Calculated properties

HSE12s gives Mo2 Ni3 Ru3 (P-6m2) a density of states within about 0.2 eV of the Fermi energy of 0.459 states/eV per atom.

DFT (PBEsol) predicts that Al3 Co2 Ni3 (Amm2) (at 5 GPa) has a density of states within about 0.2 eV of the Fermi energy of 0.675 states/eV per atom, an electron spin polarization in an energy window around EF of -50.86 % and a largest local magnetic moment (spin contribution) of 0.703 Bohr magnetons.